Calculated properties

InGaZnO<sub>4</sub> (P2/m), complex of Mg at the Zn position and N at the O position (Mg<sub>Zn</sub>–N<sub>O</sub>), ordered cation arrangement, O site bonded to 2 Ga and 2 Zn at 2.03 Å on average, net magnetization 1 μB (q = 0), 0 μB (q = -1) by r2SCAN (remark: the pair isn't bound at some charges; this method missed its lab check) => E(0/1−) - E<sub>VBM</sub> 1.20 eV, E<sub>CBM</sub> - E(0/1−) 0.59 eV
alpha-Al<sub>2</sub>O<sub>3</sub> (R-3c), Cu interstitial (Cu<sub>i</sub>), net magnetization 1 μB (q = +2), 0 μB (q = +1) by r2SCAN (remark: this method missed its lab check) => E(2+/1+) - E<sub>VBM</sub> 2.10 eV, E<sub>CBM</sub> - E(2+/1+) 5.05 eV
GaP, Mn at the Ga position (Mn<sub>Ga</sub>) by r²SCAN with HSE06 band edges (remark: less sure for a partly filled d or f shell; this method missed its lab check) => E(0/1−) - E<sub>VBM</sub> 0.39 eV, E<sub>CBM</sub> - E(0/1−) 1.87 eV [measured: GaP (F-43m): defect level above the valence band = 0.4 eV (for Mn, deep acceptor), defect level above the valence band = 400 meV, or 0.4 eV (for Mn, acceptor, Mn3+ (d4))]
ordered Mg<sub>0.5</sub>Zn<sub>0.5</sub>O (Pmc2<sub>1</sub>), Y at the Zn position (Y<sub>Zn</sub>), atomically ordered alloy by DD-RSH-CAM + a hydrogenic model with r²SCAN's band mass (remark: the host's gap may be too wide; this method missed its lab check) => E(1+/0) - E<sub>VBM</sub> 5.65 eV, E<sub>CBM</sub> - E(1+/0) 0.08 eV
zinc-blende ZnS (F-43m), vacancy of S, net spin 0 μB at charge 0 and 1 μB at charge -1 by HISS (remark: this method missed its lab check) => E(0/1−) - E<sub>VBM</sub> 3.51 eV, E<sub>CBM</sub> - E(0/1−) 0.41 eV
ZnSe, Au at the Zn position (Au<sub>Zn</sub>), net magnetization 1 μB (q = 0), 0 μB (q = -1) by r2SCAN (remark: this method missed its lab check) => E(0/1−) - E<sub>VBM</sub> 0.51 eV, E<sub>CBM</sub> - E(0/1−) 1.36 eV [measured: ZnSe (F-43m): defect level above the valence band = 550 meV (for Au, acceptor, approximate value, photoluminescence)]
cubic diamond (C), Na at a substitutional site (Na<sub>C</sub>), net magnetization 1 μB (q = -2), 0 μB (q = -3) by HSE06 (remark: an unsure charge correction) => E(2−/3−) - E<sub>VBM</sub> 4.80 eV, E<sub>CBM</sub> - E(2−/3−) 0.50 eV
ordered In<sub>0.5</sub>Al<sub>0.5</sub>P (P-4m2), Ag at the In position (Ag<sub>In</sub>) by DD-RSH-CAM (remark: less sure for a partly filled d or f shell) => E(1+/0) - E<sub>VBM</sub> 0.19 eV, E<sub>CBM</sub> - E(1+/0) 2.18 eV, E(0/1−) - E<sub>VBM</sub> 0.60 eV, E<sub>CBM</sub> - E(0/1−) 1.78 eV, E(1−/2−) - E<sub>VBM</sub> 1.08 eV, E<sub>CBM</sub> - E(1−/2−) 1.29 eV
extra titanium atom in amorphous SiOₓ where x = 1.5, lowest-energy site per supercell, averaged over supercells by HSE06 on r²SCAN geometries (remark: not checked against measurements; the glass is a bond-switching model; inside a band) => E(3+/2+) - E<sub>VBM</sub> -1.01 eV
α-quartz SiO2 (P3221), Zr on Si's site next to Zr on Si's site, net spin 0 μB at charge 0 and 1 μB at charge -1, in a metastable form at charge -1 by DD-r²SCAN (remark: the same atoms are lower as another defect; the pair isn't bound at some charges) => E(0/1−) - E<sub>VBM</sub> 9.13 eV, E<sub>CBM</sub> - E(0/1−) 1.45 eV
A-type La<sub>2</sub>O<sub>3</sub>, K at the La position (K<sub>La</sub>) by DD-RSH-CAM (remark: r2SCAN misplaces the host's 4f levels; the host's gap may be too wide) => E(0/2−) - E<sub>VBM</sub> 1.96 eV, E<sub>CBM</sub> - E(0/2−) 4.27 eV
ordered In<sub>0.25</sub>Al<sub>0.75</sub>As (P-43m), F at the As position (F<sub>As</sub>), atomically ordered alloy by r²SCAN with HSE06 band edges => E(2+/0) - E<sub>VBM</sub> 0.61 eV, E<sub>CBM</sub> - E(2+/0) 1.54 eV
ZrO2 (Pca21), interstitial Co by DD-RSH-CAM (remark: a lower state may be missing; less sure for a partly filled d or f shell; this method missed its lab check) => E(0/2−) - E<sub>VBM</sub> 5.71 eV, E<sub>CBM</sub> - E(0/2−) 0.77 eV
2H-MoSe<sub>2</sub> (P6<sub>3</sub>/mmc), Er at the Mo position (Er<sub>Mo</sub>) by r²SCAN+rVV10 with HSE06 band edges (remark: the carriers may be the host's own; this method missed its lab check; 4f levels left out) => E(0/1−) - E<sub>VBM</sub> 0.34 eV, E<sub>CBM</sub> - E(0/1−) 1.06 eV, E(1−/2−) - E<sub>VBM</sub> 0.77 eV, E<sub>CBM</sub> - E(1−/2−) 0.62 eV
Ge, complex of P at a substitutional site and a monovacancy (P<sub>Ge</sub>–v<sub>Ge</sub>), lowest-energy structure taken separately for each charge by HSE06 (remark: the spin is unsure) => E(0/1−) - E<sub>VBM</sub> 0.19 eV, pressure coefficient of the energy separation from the VBM up to the (0/-1) level 2 meV/GPa, shift per unit pressure of the (0/-1) trap depth measured from the conduction band edge, E<sub>C</sub> − E<sub>T</sub> 49 meV/GPa
an extra Tl atom in porous organosilicate glass (SiCOH) with two methyl groups to three Si, mean over cells' lowest sites by DD-PBE0 on r²SCAN geometries (remark: not checked against measurements; the glass is a bond-switching model) => E(2+/1+) - E<sub>VBM</sub> 1.69 eV, E(1+/0) - E<sub>VBM</sub> 7.09 eV
substitutional defect Si_S in an unsupported 1T-ZrS<sub>2</sub> sheet one monolayer thick by dielectric-dependent range-separated hybrid r²SCAN (remark: depends on the cell's size; one charge is never the lowest in HSE06 (negative U); a charge is only barely stable; such values missed their lab check) => E(0/1−) - E<sub>VBM</sub> 2.20 eV, E<sub>CBM</sub> - E(0/1−) 0.66 eV, position of the 0/-1 defect transition level relative to E<sub>vac</sub> -5.31 eV
rutile (TiO<sub>2</sub>), Au at the Ti position (Au<sub>Ti</sub>), total magnetization 1 μB (charge 0) and 0 μB (charge -1), defect in a metastable atomic configuration at charges 0 and -1 by DD-r²SCAN (remark: one charge is never the lowest (negative U); depends on the cell's size; a lower state was found) => E(0/1−) - E<sub>VBM</sub> 1.54 eV, E<sub>CBM</sub> - E(0/1−) 1.93 eV
4H-SiC, complex of As at the Si position and a C self-interstitial (As<sub>Si</sub>–C<sub>i</sub>), lowest-energy structure taken separately for each charge by r2SCAN (remark: the spin is unsure; the pair may not be bound; its two charges lie on unlike sites or axes; not checked against measurements) => E(1+/0) - E<sub>VBM</sub> 1.39 eV, pressure coefficient of the energy separation from the VBM up to the (+1/0) level -9 meV/GPa, shift per unit pressure of the (+1/0) trap depth measured from the conduction band edge, E<sub>C</sub> − E<sub>T</sub> 11 meV/GPa
InSb, K interstitial (K<sub>i</sub>) by HSE06 + a hydrogenic model with r²SCAN's band mass (remark: an unsure finite-size correction; a lower state may be missing; spin-orbit coupling matters here, and is left out; this method missed its lab check) => E(1+/0) - E<sub>VBM</sub> 0.36 eV, E<sub>CBM</sub> - E(1+/0) 0.00 eV
substitutional titanium on the tungsten sublattice of an unsupported 2H-WSe<sub>2</sub> monolayer at 2% tensile biaxial strain by HSE06 (remark: such values missed their lab check) => E(1+/0) - E<sub>VBM</sub> -0.06 eV, E<sub>CBM</sub> - E(1+/0) 1.85 eV, position of the +1/0 defect transition level relative to E<sub>vac</sub> -5.62 eV, E(0/1−) - E<sub>VBM</sub> 0.78 eV, E<sub>CBM</sub> - E(0/1−) 1.01 eV, position of the 0/-1 defect transition level relative to E<sub>vac</sub> -4.78 eV
alpha-SnO, Br at the O position (Br<sub>O</sub>) by DD-RSH-CAM + a hydrogenic model with r²SCAN's band mass (remark: an unsure finite-size correction; the host's gap may be too wide; this method missed its lab check) => E(1+/0) - E<sub>VBM</sub> 0.55 eV
Zn<sub>2</sub>SnO<sub>4</sub> (P4<sub>1</sub>22), Cu interstitial (Cu<sub>i</sub>) by HSE06 (remark: a lower state may be missing; less sure for a partly filled d or f shell; the host's gap may be too narrow; this method missed its lab check) => E(2+/1+) - E<sub>VBM</sub> 1.90 eV, E<sub>CBM</sub> - E(2+/1+) 1.41 eV
Ga7AlAs8 (F-43m), Te on As's site, an ordered alloy, on the 16e site with 4 Ga neighbours at a mean 2.46 Å by DD-RSH-CAM + a hydrogenic model with r²SCAN's band mass (remark: spin-orbit coupling matters here, and is left out; this method missed its lab check) => E(1+/0) - E<sub>VBM</sub> 1.71 eV, E<sub>CBM</sub> - E(1+/0) 0.00 eV
ordered Ga<sub>0.5</sub>Al<sub>0.5</sub>Sb (P-4m2), O interstitial (O<sub>i</sub>), atomically ordered alloy by DD-RSH-CAM (remark: a lower state may be missing; spin-orbit coupling matters here, and is left out; this method missed its lab check) => E(0/2−) - E<sub>VBM</sub> 0.73 eV, E<sub>CBM</sub> - E(0/2−) 0.43 eV
rhombohedral Bi2Se3 (R-3m), Cu on Bi's site by DD-RSH-CAM (remark: spin-orbit coupling matters here, and is left out; less sure for a partly filled d or f shell; this method missed its lab check) => E(1−/2−) - E<sub>VBM</sub> 0.42 eV, E<sub>CBM</sub> - E(1−/2−) 0.33 eV
ceria (CeO2) (Fm-3m), Mn on Ce's site by HSE06 (remark: less sure for a partly filled d or f shell; r2SCAN misplaces the host's 4f levels; the carriers may be the host's own; a charge may not be stable; the host's gap may be too narrow; this method missed its lab check) => E(1−/3−) - E<sub>VBM</sub> 2.92 eV, E<sub>CBM</sub> - E(1−/3−) 0.70 eV
ZnO, Sb at the Zn position (Sb<sub>Zn</sub>), N↑ − N↓ equivalent to 0 μB at q = +3 and 1 μB at q = +2, higher-lying local minimum at q = +2 by DD-r²SCAN (remark: one charge is never the lowest (negative U)) => E(3+/2+) - E<sub>VBM</sub> 2.31 eV, E<sub>CBM</sub> - E(3+/2+) 1.04 eV
galena (PbS) (Fm-3m), Pd at the Pb position (Pd<sub>Pb</sub>) by DD-RSH-CAM (remark: spin-orbit coupling matters here, and is left out; less sure for a partly filled d or f shell; this method missed its lab check) => E(0/2−) - E<sub>VBM</sub> 0.18 eV, E<sub>CBM</sub> - E(0/2−) 0.41 eV
MgO (Fm-3m), Os on Mg's site, net spin 0 μB at charge 0 and 1 μB at charge -1 by HSE06 => E(0/1−) - E<sub>VBM</sub> 6.48 eV, E<sub>CBM</sub> - E(0/1−) 0.06 eV
beta-Si<sub>3</sub>N<sub>4</sub>, complex of P at the Si position and P at the Si position (P<sub>Si</sub>–P<sub>Si</sub>), N↑ − N↓ equivalent to 1 μB at q = +1 and 0 μB at q = 0, higher-lying local minimum at q = +1 by HISS (remark: it has rearranged away from the named sites; one charge is never the lowest (negative U); this method missed its lab check) => E(1+/0) - E<sub>VBM</sub> 2.28 eV, E<sub>CBM</sub> - E(1+/0) 4.34 eV
sellaite (MgF<sub>2</sub>), C at the Mg position (C<sub>Mg</sub>) by DD-RSH-CAM (remark: the host's gap may be too wide) => E(2+/1+) - E<sub>VBM</sub> 8.04 eV, E<sub>CBM</sub> - E(2+/1+) 6.18 eV, E(1+/0) - E<sub>VBM</sub> 8.57 eV, E<sub>CBM</sub> - E(1+/0) 5.64 eV, E(0/1−) - E<sub>VBM</sub> 8.88 eV, E<sub>CBM</sub> - E(0/1−) 5.34 eV